rVV10 gives neutral interstitial cobalt in NbCo₂Te₃ in P2₁/m, monoclinic (24-atom supercell, referenced to the pure elements) a defect formation enthalpy ΔHf of 0.61 eV.
r2SCAN gives a neutral vanadium monovacancy in ZrVMn₄ in F-43m, cubic (24-atom supercell, referenced to the pure elements) (remark: doubtful) a defect formation enthalpy ΔHf of 3.88 eV.
r2SCAN+D3(BJ)-ATM gives a neutral Zn interstitial in Zr4ZnO2 in P21/m (28-atom cell, from the pure elements) a defect formation enthalpy ΔHf of 3.87 eV.
PET-OMAD-S (machine-learned potential) gives a neutral tin monovacancy in Zr₅Sn₃Si in P6₃/mcm, hexagonal (36-atom supercell, referenced to the pure elements) a defect formation enthalpy ΔHf of 3.51 eV.